Calculated properties

NpAuI₆ in C2/m / HSE06 / computed smallest direct gap 1.44 eV
PuLi₂Se₃ in C2/m / HSE06 / computed smallest direct gap 1.30 eV
arsenopyrite (iron arsenic sulfide) / GW (G0W0 from r²SCAN) / computed smallest direct gap 0.99 eV / Z_VBM 0.67 / Z_CBM 0.68 / computed electronic band gap E_g with SOC included 0.87 eV / computed smallest same-k valence-to-conduction gap with SOC 0.98 eV; vs measured: band gap 0.78 eV
Rh₂MnNa₃S₆ in C2/m / HSE06 / computed smallest direct gap 1.07 eV